Computed values

Task: estimate the GGA-PBEsol result for the band of the O-H stretch of OH bonded to Hf (the higher in wavenumber of 2 such; one mode per cell) at the reacting site after the step O-HfCl2(OH)* + H2O → O-HfCl(OH)2* + HCl (earlier: HfCl4 binds at O-H and loses Cl as HCl, then H2O replaces the grafted group's Cl with OH, releasing HCl) on α-cristobalite SiO2(101) with 4.9 single silanols per nm² (1.6 nm² cell) (remark: such values missed their lab check in r2SCAN+rVV10; the product may have lower forms).
Answer: ω_harm 3835 1/cm